Simulation summary

interstitial O near the a-HfO2/a-InGaZnO4 interface, 0.0 Å into the amorphous HfO2 from interface 1, bonded to 2 O at charge +2, bonded to 1 Ga + 1 Hf + 1 Zn at charge -2 by HISS (remark: one site in one model; includes a wider rearrangement of the stack; the defect moves or rebonds away from this site; not converged with the cell's size; its depth differs with its charge; the same calculation in HSE06 missed its lab check) -> ε(0/-2) − E_VBM, a-InGaZnO4 1.99 eV
amorphous Si3N4 with surface NH2 (4.3 nm⁻²) and NH (4.3 nm⁻²), band of the antisymmetric N-H stretch of NH2 bonded to Si (the higher in wavenumber of 2 such; one mode per cell) at the reacting site before the step N-H* + Hf(NMe2)4 → N-Hf(NMe2)3* + HNMe2, 1.2 nm² cell by rev-vdW-DF2 (remark: not checked against measurements; one small patch, and a learned potential made the glass) -> absolute IR intensity A per cell (E-field perpendicular to the surface) 2.9 km/mol
single argon atom on a suspended single-layer 1H-WSe2 membrane with one selenium atom missing from its upper side by HSE06-D3(BJ) on r2SCAN+rVV10 geometries (remark: r2SCAN+rVV10 missed its lab check on the few such cases measured; bonds of the sheet break open; new bonds form within the sheet; an electronic state is unsure; partly strain, at r2SCAN+rVV10's lattice constant) -> overall permeation barrier measured from the well inside the opening 6.49 eV
OH/H-terminated Ge(100)-(2×1) (one of each per dimer, all OH on the same side of the dimer row), N atom (in N2, which has no bond to the surface; bonded to N; accepting an H bond from O; one of 2 alike) of reacted N2O (split into N2 (with no bond to the surface) and O (on Ge)), coverage 0.78 per nm² by HSE06 ΔSCF on r2SCAN+rVV10 geometries (remark: other products may be lower; less sure, as electrons probably drifted into a level that the hole pulls down; a charge-transfer final state, so the main line may lie higher) -> N 1s core-level binding energy (CLBE, from the surface's pre-adsorption vacuum level, aligned to one measured peak) 406.59 eV
amorphous phase of In-Ga-Zn-O with 1:4:1 cation stoichiometry, Ga atom (bonded to 4 O; 2.85 Å from the defect) at interstitial H (charge -1; as H on metal; nearest metals In at 1.9 Å, Ga at 1.9 Å, Zn at 2.6 Å, Ga at 2.8 Å and Zn at 3.1 Å) by HSE06 on r2SCAN geometries (remark: such values missed their lab check; a learned potential made the glass; usually not the lowest form at this charge; includes a lasting rearrangement of the glass) -> ⁷¹Ga quadrupole coupling constant (C_Q) -20.4 MHz
Cu [Fm-3m], randomly placed W atoms on Cu sites, 2.9 per 100 lattice sites, atoms at rest, averaged over directions by PBEsol + Kubo-Greenwood (remark: over 15% unsure, as the sampled cells differ) -> residual electrical resistivity 41.4 μΩ-cm, residual resistivity per unit defect concentration 14 μΩ cm per % of sites
rutile SnO2 [P42/mnm], Ag on Sn's site, net spin 0 μB at charge +1 and 1 μB at charge 0 by DD-r2SCAN + one-dimensional multiphonon theory with HSE06 coupling (remark: a lower electronic state was found; other routes probably dominate; such values missed their lab check badly, and real capture can be far faster) -> direct multiphonon hole capture cross-section at 300 K, charge state 0 2.6e-19 cm²
H interstitial in an amorphous In-Sn mixed oxide (In:Sn = 9:1 by moles of metal), mean over samples by r2SCAN (remark: a learned potential made the glass; the activation energy is too high, to judge by measurements on In-Ga-Zn oxides) -> long-range E_m from the lowest-energy site in the +1 charge state 1.25 eV
amorphous In-Ga-Zn oxide (In:Ga:Zn = 1:3:2), Zn atom (bonded to 4 O; 3.52 Å from the defect) at interstitial H (charge +1; as a hydroxyl; nearest metals Zn at 2.5 Å, Zn at 2.5 Å, In at 2.6 Å, In at 2.7 Å and In at 2.8 Å) by r2SCAN (remark: such values missed their lab check; a learned potential made the glass) -> ⁶⁷Zn C_Q 34.9 MHz, electric field gradient asymmetry parameter 0.15
otherwise H-covered Si(111), band of the antisymmetric Si-H stretch of SiH2 bonded to Cl and Si (one mode per cell) at the reacting site after the step SiH2Cl2(g) → SiH2Cl* + Cl* (at two neighbouring top atoms (bare Si and bare Si)), 1.2 nm² cell by r2SCAN+rVV10 (remark: the product may have lower forms) -> band position (harmonic approximation) 2224 cm⁻¹, anharmonic vibrational frequency in the Morse approximation 2146 cm⁻¹, ω_harm (D in place of H) 1606 cm⁻¹
amorphous phase of In-Ga-Zn-O with 3:1:1 cation stoichiometry, O atom (bonded to 2 In and 1 Ga; 2.87 Å from the defect) at an O vacancy (charge +2; the missing O was bonded to 3 In and 1 Zn; nearest metals In at 2.2 Å, In at 2.4 Å, Zn at 2.7 Å, In at 2.7 Å and Zn at 2.9 Å) by r2SCAN (remark: not checked against measurements; a learned potential made the glass; without the cell's charged background, about 0.2 eV higher per unit of positive charge; with the core hole its sign may differ) -> initial-state contribution to the O 1s binding energy shift from the average over O atoms in the defect-free film -0.05 eV, initial-state oxygen 1s core-electron binding energy minus that of the same atom without the defect 0.29 eV
elementary step CH2C* → CH2* + C* on the Al/Cu-terminated (101) surface of θ-CuAl2 by harmonic transition-state theory on RPBE//rev-vdW-DF2 (remark: the surface itself rearranges) -> log10 of the forward rate coefficient in s⁻¹ at 200 °C -5.5, log10 of the forward rate coefficient in s⁻¹ at 300 °C -2.2, log10 of the forward rate coefficient in s⁻¹ at 400 °C 0.1, log10(k_rev/s⁻¹) at 300 °C, per site at unit coverages 2.3
clean Ir(111), band of the bend of IrH bonded to 9 Ir (the lower in wavenumber of 2 such; one mode per cell) at the reacting site after the step GeH4 → GeH3* + H*, 1.0 nm² cell by rev-vdW-DF2 (remark: not checked against measurements; the product may have lower forms) -> absolute IR intensity A per cell (E-field perpendicular to the surface) 0.0 km/mol
cubic BN, Mg–C defect pair (Mg_{B}–C_{N}), charge 0, C3v symmetry, atom: the defect's C, with 3 B and 1 Mg as neighbours by r2SCAN -> on-site force constant along the stiffest axis (all other atoms fixed) 38.8 eV/Å², intermediate principal value of the onsite force-constant tensor Φ_ii (all other atoms clamped) 37.3 eV/Å², smallest eigenvalue of the on-site force-constant matrix with all other atoms held fixed 34.8 eV/Å²
amorphous Ga-Zn-O with Ga:Zn = 1:1, Zn atom (bonded to 4 O; 2.53 Å from the defect) at an O vacancy holding one H (charge -1; as H on metal; the missing O was bonded to 2 Ga and 1 Zn; nearest metals Ga at 1.8 Å, Ga at 1.8 Å, Zn at 2.4 Å, Zn at 3.0 Å and Zn at 3.3 Å) by HSE06 on r2SCAN geometries (remark: such values missed their lab check; a learned potential made the glass; metals trap two of the electrons) -> ⁶⁷Zn C_Q -29.3 MHz
OH⁻ attack, with N(CH3)4⁺, on the Si-Si bond of SiF-Si in water, at a corner site of a ten-atom Si cluster capped with H that models a Si(111) surface, 3 further explicit waters, etchant at 1 mol/L, its parts already together, associative path by PBE0-D3(BJ)/SMD//B3LYP-D4 (remark: this method missed its lab check) -> Gibbs free energy of activation ΔG‡ at 25 °C for the greatest climb from the reactants or any previously reached minimum 44.3 kJ/mol, log₁₀(k_TST/s⁻¹) per bond (25 °C, [preassociated etchant] = 1 M) 5.0
first transition state in the aqueous oxidation of the Si-Si bond of SiF-Si at a corner of a ten-atom cage cut from silicon and capped with H, as on a (111) face (a cluster model of silicon) by H2O2 with NH3, 3 further explicit waters, etchant at 1 mol/L, its parts already together, multistep oxidation; at this point: Si-O forms and H transfer by ωB97M-V/SMD//B3LYP-D4 -> Si–Si(leaving group) Wiberg bond index 0.96, q_IAO(central Si) 0.58 e, charge of the departing Si atom in the intrinsic atomic orbital basis 0.22 e, Si-O WBO (bond being formed) 0.03
amorphous phase of In-Ga-Zn-O with 4:1:1 cation stoichiometry, O atom (bonded to 2 In and 1 Ga; 1.60 Å from the defect) at interstitial H (charge +1; as a hydroxyl; nearest metals In at 2.5 Å, In at 2.6 Å, In at 2.6 Å, In at 2.7 Å and Ga at 2.8 Å) by r2SCAN (remark: not checked against measurements; a learned potential made the glass; without the cell's charged background, about 0.2 eV higher per unit of positive charge; with the core hole its sign may differ) -> initial-state contribution to the O 1s binding energy shift from the average over O atoms in the defect-free film -0.01 eV, initial-state oxygen 1s core-electron binding energy minus that of the same atom without the defect 0.31 eV
an O vacancy in amorphous In-Ga oxide (In:Ga = 2:1), mean over 10 sites with 2 In + 1 Ga around the O site by HSE06 (remark: a learned potential made the glass; not checked against measurements; the RPA puts such levels lower in energy; some of its traps are shallow in r2SCAN, and may ionise in a larger cell; leaves out sites that trap nothing; at some sites another trap is over 1 eV lower) -> trap depth of ε(+2/0) below the CBM, no hop between the two charge states -0.29 eV
SiO2(101) (α-cristobalite, single SiOH: 4.9 nm⁻²), C atom (in C2H7Cl2HfN2; bonded to 3 H and N; one of 2 alike) of the adsorbed product of the step O-HfCl3* + Me2NNH2 → O-HfCl2(NHNMe2)* + HCl (earlier: HfCl4 binds at O-H and loses Cl as HCl), coverage 0.61 per nm² by r2SCAN+rVV10 (remark: the product may have lower forms) -> smallest bond length d(C–H) 1.09 angstrom, C-H bond length (max) 1.10 angstrom, length of the C–N bond 1.47 angstrom, height relative to the topmost heavy atom of the surface before adsorption 1.6 angstrom
Pt substituted at the Ru position in non-crystalline Ru46W28N26, mean over sites by PBEsol on r2SCAN geometries (remark: not checked against measurements; a learned potential made the glass; the glass settled further at some sites; only 2 sites gave a value) -> energy of substitution with Pt and Ru chemical potentials taken from the bulk elements 0.07 eV
amorphous Ga-Zn-O with Ga:Zn = 2:1, O atom (bonded to 2 Ga and 1 Zn at 1.82 to 2.03 Å), defect-free, quenched sample 7 by LAK on r2SCAN geometries (remark: such values missed their lab check; a learned potential made the glass) -> ¹⁷O NMR quadrupolar coupling parameter C_Q 4.89 MHz
gaseous PMe2(NiPr2), name: (diisopropylamino)dimethylphosphine by binary-encounter-Bethe (BEB) theory on G0W0 levels//ωB97X-D3(BJ) (remark: not checked against measurements) -> ionization rate constant K_iz for Maxwellian electrons at T_e = 2 eV 1e-15 m³/s, ionization rate constant K_iz for Maxwellian electrons at T_e = 3 eV 7.2e-15 m³/s, ionization rate constant K_iz for Maxwellian electrons at T_e = 5 eV 4.4e-14 m³/s, ionization rate constant K_iz for Maxwellian electrons at T_e = 10 eV 2.2e-13 m³/s
clean (110) surface of InAs, etch step *InBr + Br2(g) → *InBr-Br + Br (on 1 As), where Br is shared with In (Br2 splitting its Br-Br bond; once the site has reacted with 1 Br2), 1.57 nm² cell by HSE06-D3(BJ)//r2SCAN+rVV10 (remark: not checked against measurements; a barrierless path may exist; a higher saddle may lie on the way; a lower path may exist; the saddle covers only a later part of the step) -> transition-state energy relative to the initial state of the path 0.26 eV, TS energy relative to separated reactants -2.38 eV
bare Au(111), ordered monolayer of the carboxylic acid C12H22O2 (R-COOH → RCOO* + ½ H2, R = undec-10-enyl), 4.58 molecules per nm², 1 per cell by rev-vdW-DF2 (remark: this kind of calculation missed its lab check; without the herringbone reconstruction) -> z_max(molecules) − z_max(uncoated surface), excluding H atoms 14.1 angstrom
one additional S atom incorporated in an amorphous Ta2N matrix, in one cell, at the highest saddle of the easiest endless path, with nearby atoms Ta 2.23, Ta 2.26, Ta 2.30, Ta 2.53, Ta 2.68 Å away by r2SCAN (remark: a learned potential made the glass; no mode is imaginary here, as the unstable one also moves the host) -> ν_min of the three S modes (host fixed) 236 cm⁻¹, S vibrational frequency (host atoms fixed, middle of three modes) 299 cm⁻¹, S vibrational frequency (frozen host, highest of three modes) 572 cm⁻¹
bare (1-102) surface of α-Al2O3, etch step (*Cl)2(*O)2AlCl → the surface without it + AlCl3(g) (AlCl3 leaving; once the site has reacted with 3 HCl), 1.22 nm² cell by RPBE//r2SCAN+rVV10 (remark: not checked against measurements; a lower path may exist; other bonds change too; the products lie above the transition state; the saddle covers only part of the step) -> overall E_a (max. rise from any state to a later one, incl. desorption) 1.29 eV
wurtzite AlN [P63mc], Ge on Al's site next to Mg on Al's site, charge -1, spin 1/2, about C1 symmetry, nucleus: N with 3 Al at 1.86 to 1.88 Å and 1 Ge at 1.99 Å, 1.99 Å from the atom with the most spin by r2SCAN on HSE06 geometries (remark: this charge is never the stable one) -> C_Q(¹⁴N) 1.29 MHz, ∫(ρ↑ − ρ↓) dV over the atom's Voronoi cell 0.150 electrons
clean (10-10) surface of GaN, Cl atom (bonded to Ga of the surface) of reacted AlCl3 (split into AlCl2 (on Ga and N) and Cl (on Ga)), coverage 1.01 per nm² by r2SCAN ΔSCF on r2SCAN+rVV10 geometries (remark: not checked against measurements; other products may be lower) -> chemical shift ΔE_b of the chlorine 2p3/2 binding energy relative to chlorine bonded to aluminum in AlCl3 vapour -3.37 eV, Cl 2p3/2 CLS in the initial-state approximation, relative to Cl bonded to Al in isolated AlCl3 molecules -1.40 eV, final-state component ΔE_final of the Cl 2p3/2 shift from Cl bonded to Al in AlCl3 gas -1.97 eV
nitrided SiO2 on Si(001), O atom (bonded to 2 Si at 1.61 to 1.65 Å with an angle of 148°; 1.9 Å from the defect's centre; 0.3 Å into the amorphous SiO2 from the interface) at a regular Si-Si bond with added H and OH (charge 0; 1.0 Å into the Si from the interface) in a stack by HSE06 ΔSCF (remark: atoms' shifts narrowly missed their lab check; one small model of the interface) -> O 1s core-level shift relative to the same atom in the defect-free structure 0.14 eV
gaseous W(OMe)4, name: tetramethoxotungsten by binary-encounter-Bethe (BEB) theory on G0W0 levels//ωB97X-D3(BJ) (remark: not checked against measurements) -> total EI cross section (8 eV) 0.415 Å², total EI cross section (10 eV) 1.03 Å², total EI cross section (12 eV) 2.15 Å², total EI cross section (15 eV) 4.59 Å², total EI cross section (20 eV) 9.90 Å², total EI cross section (30 eV) 17.6 Å²
the gas-phase protolysis RuOF4 + CH3CH(CH3)OH → RuO(CH3CH(CH3)O)F3 + HF by transition-state theory with Eckart tunneling on r2SCAN-D4//ωB97X-D3(BJ) (remark: the same calculation in ωB97M-V missed its lab check on rates; overstated, as the saddle lies below the reactants) -> log₁₀ of the second-order rate constant (cm³ molecule⁻¹ s⁻¹) in the infinite-pressure limit at 100 °C -11.1, log₁₀ of the second-order rate constant (cm³ molecule⁻¹ s⁻¹) in the infinite-pressure limit at 200 °C -12.0, log₁₀ of the second-order rate constant (cm³ molecule⁻¹ s⁻¹) in the infinite-pressure limit at 300 °C -12.5, log₁₀ of the second-order rate constant (cm³ molecule⁻¹ s⁻¹) in the infinite-pressure limit at 400 °C -12.9